- Ag2FeMn3O8 (Pmc21): r2SCAN magnetization M 1.07 μB per atom
- NbTiO4 (I-4m2): PBEsol magnetization M 0.09 μB per atom
- Pd6PtFe (P4/mmm), at the lattice parameters of FePtNi6: PBEsol magnetization M 0.50 μB per atom
- MnY3B7 (Cmcm): PBEsol magnetization M 0.01 μB per atom
- CoRh2O4 (Fd-3m): PBE magnetization M 0.43 μB per atom
- Fe2Pt3Ni3 (P-4m2): PBE magnetization M 1.19 μB per atom
- K2CuF4 (C2/m): optB88-vdW magnetization M 0.14 μB per atom
- C14 Laves phase NbFe2 (P63/mmc): PBE (remark: doubtful) magnetization M 0.13 μB per atom
- SnVSe4, freestanding sheet: WC magnetization M 0.13 μB per atom
- Sn2Ru3Mn3 (P4mm): PBEsol magnetization M 1.05 μB per atom
- Ni3SeO6 (R3), at the lattice parameters of Ni3TeO6: PBE0 magnetization M 0.20 μB per atom
- MnSrP2 (P4/nmm): PBEsol (remark: not the ground state) magnetization M 0.00 μB per atom
- ordered ReSe1.5Te0.5 (P3m1): r2SCAN+rVV10 magnetization M 0.09 μB per atom
- VCaBaO4 (I4mm), at the lattice parameters of SrCaVO4: PBEsol magnetization M 0.11 μB per atom
- Co3Rh (P-6m2): revPBE magnetization M 1.43 μB per atom
- La2ScVO6 (P4/mmm), on the lattice of La2ScAlO6: PBEsol magnetization M 0.18 μB per atom